First-principles data

## hexagonal boron nitride, H at an interstitial site neighboring H at an interstitial site, at the measured lattice, charge -1, spin 1/2, about C2h symmetry, nucleus: H with 1 H at 0.97 Å and 1 B at 1.41 Å, part of the defect and with the most spin, mean of 2 alike
DD-PBE0 on HSE06 geometries results
remark: this charge is never the stable one
¹H Fermi contact coupling: 300 MHz
electron–nuclear dipolar coupling A_dip of ¹H (A∥ = A_iso + 2A_dip): 20.3 MHz
integrated spin magnetization in the atom's Voronoi volume: 0.207 electrons